* 3-atom Al cluster on TiN(111) terminated by a complete O layer at the positions of the next N layer, lowest flat-lying form: r2SCAN+rVV10 (remark: an idealized termination) shortest Al-Al distance within the cluster 2.89 Å, shortest distance to a surface O atom 1.82 Å, net Bader charge on the cluster 4.36 e, net Hirshfeld spin moment on the cluster 0.0 μB, adhesion energy against the free cluster frozen in this shape (positive if bound) 7.26 eV
* amorphous InGaZnO_x (In/Ga/Zn molar ratio 2/3/1), O atom (bonded to 1 In and 2 Ga; 3.71 Å from the defect) at an O vacancy (charge 0; the missing O was bonded to 1 In and 2 Ga; nearest metals In at 1.4 Å, Ga at 2.0 Å, Ga at 2.5 Å, Zn at 3.5 Å and Ga at 3.5 Å): r2SCAN (remark: such values missed their lab check; a learned potential made the glass) quadrupole coupling C_Q of ¹⁷O 3.58 MHz, field-gradient asymmetry η 0.44
* BaAlGe (P$\bar{6}$m2), r2SCAN structure: LAK + Boltzmann transport with a constant mean free path (remark: not checked against measurements; the lattice has imaginary phonons at 295 K in one or more functionals) transverse orbital magnetoresistance Δρ/ρ (averaged over three axes, with field times mean free path at 100 T nm) 0.50 %, transverse orbital magnetoresistance Δρ/ρ (averaged over three axes, with field times mean free path at 1000 T nm) 28 %, longitudinal orbital magnetoresistance Δρ/ρ (averaged over three axes, with field times mean free path at 100 T nm) 0.23 %, longitudinal orbital magnetoresistance Δρ/ρ (averaged over three axes, with field times mean free path at 1000 T nm) 11 %
* clean RuAl(110) slab, O atom (bonded to C, and to Al and Ru of the surface) of intact adsorbed hexafluoroacetylacetone (enol), coverage 1.00 per nm²: r2SCAN ΔSCF on r2SCAN+rVV10 geometries (remark: its lab check passed, but had no case like this) core-level O 1s binding energy (from the Fermi level, calibrated to one measured line) 531.52 eV
* amorphous In-Zn oxide (In:Zn = 1:2), In atom (bonded to 6 O; 2.72 Å from the defect) at interstitial H (charge +1; as a hydroxyl; nearest metals Zn at 2.5 Å, Zn at 2.5 Å, In at 2.7 Å, In at 2.9 Å and Zn at 3.1 Å): LAK on r2SCAN geometries (remark: such values missed their lab check, which had only other elements; a learned potential made the glass; includes a lasting rearrangement of the glass) quadrupole coupling C_Q of ¹¹⁵In -172 MHz
* gas-phase reaction LaCl2(OSiMe3) → LaCl2 + OSiMe3: CCSD(T)//PBE0-D3(BJ) (remark: not checked against measurements) bond dissociation enthalpy at 298 K 563.2 kJ/mol
* neutral He atom interacting with a neutral Cl atom in vacuum, lowest electronic state found, relative to the separate atoms: scalar-relativistic r2SCAN (remark: not checked against measurements) interaction energy (0.6 Å apart) 67.70 eV, interaction energy (0.7 Å apart) 40.03 eV, interaction energy (0.8 Å apart) 25.21 eV, interaction energy (0.9 Å apart) 17.09 eV, interaction energy (1 Å apart) 11.96 eV, interaction energy (1.1 Å apart) 8.457 eV
* am-HfO$_2$ with 6.7 F per nm² of surface, reaction Hf(hfac)3* + F* + Hhfac(g) → Hf(hfac)4* + HF(g) at a top Hf atom (originally bonded to 5 F and 1 O), 1.19 nm² cell: ωB97M-V//r2SCAN+rVV10 (remark: not checked against measurements; a state may be metastable; crowded by its periodic images; one patch of a glass that a learned potential made; the surface is metastable, as it has a lower form) reaction energy of the ligand's uptake 1.01 eV
* low-density amorphous InGaZnO$_4$ (4.75 g/cm³), O atom (of a hydroxyl; neighbours Zn at 2.09 Å (which has 4 O), Zn at 2.11 Å (4 O), In at 2.26 Å (6 O); H at 0.975 Å; 0.98 Å from the defect) at interstitial H (charge +1; as a hydroxyl; nearest metals Zn at 2.4 Å, In at 2.5 Å, Zn at 2.6 Å, Ga at 3.3 Å and Ga at 3.7 Å): HSE06 ΔSCF on r2SCAN geometries (remark: a learned potential made the glass; without the cell's charged background, about 0.2 eV higher per unit of positive charge) core-level O 1s binding-energy shift (relative to its element's mean in the defect-free film) 1.53 eV
* polar Pca2₁ phase of ZrO$_2$ with 6.25 cat.% Sc and compensating vacancies on 1.56% of O sites, (001) film at +1% biaxial strain, one quasi-random Zr30Sc2O63 cell, lowest unconstrained path found for polarization reversal in 32 formula units: PBEsol (remark: not checked against measurements; the path passes a structure below both polar states) switching barrier 22.1 meV per formula unit
* amorphous WO$_3$ with 4.1 OH/nm² (model of the native oxide on W), reaction O-H* + Hf(OiPr)4 → O-Hf(OiPr)3* + iPrOH (Hf(OiPr)4 = tetraisopropoxohafnium), 1.46 nm² cell, gas at 10 Pa: transition-state theory on r2SCAN+rVV10 (remark: this method missed its lab check on sticking probabilities; an upper limit; no saddle was found; one patch of a glass that a learned potential made; other bonds change too) log10 of the net rate per site in s⁻¹, ignoring competing reactions (150 °C) 4.1, log10 of the net rate per site in s⁻¹, ignoring competing reactions (250 °C) 4.1, log10 of the net rate per site in s⁻¹, ignoring competing reactions (350 °C) 4.0, log10 of the net rate per site in s⁻¹, ignoring competing reactions (450 °C) 4.0
* gas-phase reaction WOF2 → WF2 + O: a collision-limit estimate on CCSD(T)//PBE0-D3(BJ) with Lindemann falloff (remark: not checked against measurements; spin-orbit coupling is treated only roughly; a ground state's spin is unsure) log10 of an upper bound on the rate constant in s⁻¹ (300 °C, in 100 Pa of N2) -52.5
* amorphous ternary oxide containing indium and gallium in a mole ratio of 1 to 1, O atom (bonded to 2 In and 2 Ga; 2.73 Å from the defect) at an O vacancy (charge +2; the missing O was bonded to 1 In and 2 Ga; nearest metals Ga at 2.3 Å, Ga at 2.3 Å, Ga at 2.6 Å, Ga at 2.8 Å and In at 3.1 Å): r2SCAN (remark: not checked against measurements; a learned potential made the glass; without the cell's charged background, about 0.2 eV higher per unit of positive charge; with the core hole its sign may differ) initial-state O 1s binding-energy shift (relative to its element's mean in the defect-free film) 0.33 eV, initial-state O 1s binding-energy shift (relative to the same atom without the defect) 0.22 eV
* bare NiSi(010), in the setting Pnma, whose b is the shortest axis, reaction BuSH → C4H9S* + H* (by C-H scission; BuSH = butanethiol), 1.13 nm² cell, gas at 10 Pa: transition-state theory on r2SCAN+rVV10 (remark: this method missed its lab check on sticking probabilities; the slab has a lower form; with estimated vibrations) log10 of the prefactor of the reaction from the adsorbed state in s⁻¹ (250 °C) 12.7, log10 of the rate constant of the reaction from the adsorbed state in s⁻¹ (250 °C) 3.0
* initially clean w-ZnO(10$\bar{1}$0) with 11.9 × 10¹⁴ adsorbed H atoms/cm², reaction 1/2 H2(g) → H(surface), 1.34 nm² cell: HSE06//r2SCAN+rVV10 (remark: not checked against measurements) mean reaction energy (from zero up to this coverage) -0.28 eV, mean reaction energy (from 8.9 per nm² up to this coverage) -0.17 eV
* MoO$_2$Cl$_2$ on Ru(0001) precovered with 0.25 ML O in hcp sites, (2×2) cell, coverage 0.99 per nm², intact: r2SCAN+rVV10 (remark: at best metastable, as a reacted form is lower in r2SCAN+rVV10) deformation energy of the surface 0.86 eV, deformation energy of the adsorbate 3.15 eV, interaction energy of the deformed adsorbate and surface -6.51 eV, nonlocal dispersion term of the adsorption energy -0.74 eV, zero-point energy change on adsorption 0.00 eV, highest harmonic wavenumber of the adsorbate 998 cm-1